Simulation summary

When a surface Ru atom (bonded to 2 H and 9 Ru, and to C of the adsorbate; 0.1 Å above the adsorbate-free surface's top heavy atom) beside reacted C2H2 (turned into C2H3 (with H from the slab, on Ru)) on ruthenium (0001) bearing a complete H adlayer in the fcc positions (adsorbate coverage of 0.99 per nm²) is calculated with r²SCAN on r²SCAN+rVV10 geometries (remark: other products may be lower), the Q_Bader of Ru (ground state) is 0.26 e and the atoms-in-molecules (AIM) charge on Ru with the core vacancy present and its charge counted is -0.08 e.

We ran r²SCAN on r²SCAN+rVV10 geometries on a surface Ru atom (bonded to 6 Al and 4 Ru, and to C of the adsorbate; 0.1 Å above the adsorbate-free surface's top heavy atom; one of 2 alike) beside reacted HfCp(NMe2)3 (split into C11H22HfN3 (on Al and Ru) and H (on Ru)) on pristine RuAl (110) facet (adsorbate coverage of 1.00 per nm²) (remark: other products may be lower) and found that its Q_Bader of Ru (ground state) is -1.51 e, its atoms-in-molecules (AIM) charge on Ru with the core vacancy present and its charge counted is -1.38 e and its difference between the highest and lowest initial-state Ru 3d5/2 shifts of like atoms is 0.11 eV.